First-principles data

- polar orthorhombic (Pca21) ZrO₂ with In on 6.25% of the cation sites and compensating vacancies on 1.56% of the O sites, (001) film, biaxial strain ε = +2%, one quasi-random cation arrangement in a Zr₃₀In₂O₆₃ cell: GGA-PBEsol (remark: not checked against measurements) direction-averaged clamped-strain static permittivity 28.5, low-frequency dielectric constant along the growth direction at constant strain 30.0, orientationally averaged ε∞ 5.46, clamped static relative permittivity along a (long axis) 23.3, κ along b (static, fixed strain) 32.1, static relative permittivity εr along the polar c-axis at constant strain 30.0
- gas-phase reaction GaH2(NEtMe) → GaH2 + NEtMe: a collision-limit estimate on ωB97M-V//PBE0-D3(BJ) (remark: not checked against measurements) log₁₀ of the upper-bound high-pressure-limit rate coefficient in s⁻¹ at 200 °C -17.7, log₁₀ of the upper-bound high-pressure-limit rate coefficient in s⁻¹ at 300 °C -11.4, log₁₀ of the upper-bound high-pressure-limit rate coefficient in s⁻¹ at 400 °C -6.9
- amorphous InGaZnO₄ (a-InGaZnO₄), In atom (bonded to 4 O and 1 H; to 6 O without the defect; 1.95 Å from the defect) at an O vacancy holding two H (charge 0; as two H on metals; the missing O was bonded to 3 In and 1 Zn; nearest metals In at 2.1 Å, In at 2.3 Å, Zn at 2.3 Å, In at 2.4 Å and Zn at 2.9 Å): LAK on r²SCAN geometries (remark: such values missed their lab check, which had only other elements; a learned potential made the glass; includes a lasting rearrangement of the glass) indium-115 quadrupolar coupling C_Q -205 MHz
- gaseous CHF2O, name: difluoromethoxy radical: CCSD(T)//ωB97X-D3(BJ) (remark: not checked against measurements) vertical ionization energy 13.32 eV, IP_ad (cation rearranges during geometry optimization) 7.35 eV, EA_v 3.15 eV, VDE (anion) 4.48 eV
- α-Al₂O₃, W interstitial, charge +1, spin 1/2, about Ci symmetry, nucleus: W with 6 O at 2.13 to 2.15 Å and 2 Al at 2.28 Å, part of the defect and with the most spin: PBEsol on HSE06 geometries Voronoi spin population of the atom 0.677 electrons
- α-quartz SiO2 [P3221], Be on Si's site, charge -1, spin 1/2, about C1 symmetry, nucleus: Si with 4 O at 1.61 to 1.62 Å, 4.25 Å from the atom with the most spin: HSE Voronoi spin population of the atom 0.001 electrons, spin-up minus spin-down p occupation in the atom's PAW sphere 0.001 electrons
- non-crystalline Nb₂O₅, reaction Nb-O + H2O → Nb-OH + H-O of one molecule with one Nb-O bond, one bond chosen for a low-lying TS, d(Nb–O) = 3.99 Å, ∠Nb–O–Nb = 55° and 167° from this bond, 6 O on the attacked Nb, 2 Nb on the leaving O: PBE0-D3(BJ) on r²SCAN+rVV10 geometries (remark: a learned potential made the glass) calculated Γ-point band gap of the cell before the molecule is introduced 4.87 eV
- amorphous indium gallium zinc oxide with an atomic ratio of In:Ga:Zn = 5:1:6, O atom (bonded to 2 In and 2 Zn; 2.73 Å from the defect) at an O vacancy holding one H (charge -1; as H on metal; the missing O was bonded to 2 In and 2 Zn; nearest metals Zn at 1.8 Å, In at 2.0 Å, Zn at 2.3 Å, In at 2.7 Å and In at 3.7 Å): LAK on r²SCAN geometries (remark: such values missed their lab check; a learned potential made the glass; it may ionize in a larger cell; metals trap two of the electrons, and in HSE06 such forms are almost never as stable as charge +1) nuclear quadrupole coupling constant C_Q of ¹⁷O -1.71 MHz
- mono-F-terminated Si(100)-(2×1) (one F bonded to each dimer atom), etch step F2(g) → F (on a further Ge and a further Si) + F (on a further Si), with the surface's Ge-Si parted (the first reaction of F2 near the Si-Ge back bond of (*Ge)SiF3; once the site has reacted with 2 F2; Ge in place of three of the site's Si neighbours), 1.18 nm² surface cell: transition-state theory on HSE06-D3(BJ)//r²SCAN+rVV10 (remark: r2SCAN+rVV10 missed its lab check on barriers; a lower path may exist; another bond may react more easily; the saddle may be that of another motion) log10 of the reaction rate per free site (s⁻¹) from the gas at 1 Torr and 25 °C -0.1, log10 of the reaction rate per free site (s⁻¹) from the gas at 1 Torr and 250 °C 1.3, log10 of the reaction rate per free site (s⁻¹) from the gas at 1 Torr and 600 °C 2.1
- In-Zn-O in the amorphous phase (In:Zn at. ratio 1:3), O atom (bonded to 3 In and 1 Zn; to 3 In and 2 Zn without the defect; 2.68 Å from the defect) at an O vacancy holding two H (charge 0; as two H on metals; the missing O was bonded to 3 In and 1 Zn; nearest metals In at 2.1 Å, Zn at 2.1 Å, In at 2.2 Å, In at 2.6 Å and Zn at 2.9 Å): HSE06 on r²SCAN geometries (remark: such values missed their lab check; a learned potential made the glass) nuclear quadrupole coupling constant C_Q of ¹⁷O 5.43 MHz
- OH-terminated amorphous HfO₂ (6.7 OH nm⁻²), reaction Mo(C6H6)2 → Mo(C6H6)* + C6H6, 1.19 nm² supercell: optB88-vdW//r²SCAN+rVV10 (remark: not checked against measurements; a structure isn't fully relaxed; one patch of a glass that a learned potential made) energy of the adsorbed products relative to the separated reactants 0.07 eV, ΔE_rxn (separated reactants → separated products) 0.68 eV
- Σ3 (112) symmetric tilt grain boundary about the [11̄0] axis in CsCl-type NiAl, with Mo substituting for Ni, solute concentration per unit boundary area: 4.98 nm⁻²: r²SCAN shortest Mo–Al interatomic distance 2.45 Å, shortest Mo–Ni interatomic distance 2.79 Å, Bader-analysis charge state of the molybdenum solute (negative = electrons gained) -2.15 e, GB expansion along the plane normal, referenced to the clean GB 0.24 Å
- Al₃Sc [Pm3̄m, cubic], Al lattice sites left vacant at random, 12.0 defects per 100 lattice sites, i.e. 16% of the Al sublattice: GGA-PBEsol typical nearest-neighbour Sc–Sc separation 3.98 Å, typical shortest Sc–Al distance for each Sc atom 2.84 Å, typical nearest-neighbour Al–Al separation 2.82 Å
- N substitutional at the Se site of freestanding single-layer 2H-MoSe₂: r²SCAN+rVV10 (remark: not checked against measurements) neutral-state formation energy with gaseous N₂ and solid selenium as the reference phases 1.46 eV
- pristine (111) facet of Ag, ordered monolayer of the thiol C12H26S (R-SH → RS* + ½ H2, R = dodecyl), surface density 5.56 molecules per nm², 2 in each cell: r²SCAN+rVV10 on rev-vdW-DF2 geometries (remark: not checked against measurements) surface work function prior to functionalisation 4.53 eV
- the gas-phase ion-pair formation e⁻ + CuMe → Cu⁺ + CH3⁻ + e⁻: CCSD(T)//ωB97X-D3(BJ) (remark: not checked against measurements) thermodynamic threshold energy at 0 K 10.18 eV